First-principles data

adsorbate-free Ta(110), surface Ta atom (bonded to 10 Ta, and to As of the adsorbate; level with the adsorbate-free surface's top heavy atom) beside reacted AsH3 (split into As (on Ta) and 3 × H (on Ta)), coverage 0.81 per nm² by PBEsol ΔSCF on r2SCAN+rVV10 geometries (remark: its lab check passed, but had no case like this; other products may be lower) => Ta 4f7/2 core-level binding energy relative to EF (calibrated against one experimental peak) 21.79 eV, EB(Ta 4f7/2) − EB(substrate Ta 4f7/2) 0.22 eV